{"compound": "anatase titanium dioxide", "space_group": "I4₁/amd", "system": "Ti monovacancy (VTi), charge -4, atom: O with 2 Ti at 1.81 to 1.83 Å, 2.0 Å from the defect", "method": "r²SCAN ΔSCF", "remark": "such values missed their lab check", "binding-energy shift of the O 1s photoemission peak from its position in the defect-free material [eV]": -0.72, "initial-state component of the oxygen 1s XPS chemical shift, referenced to the defect-free host [eV]": -0.61, "core-hole screening component of the oxygen 1s XPS chemical shift vs. the defect-free crystal [eV]": -0.11}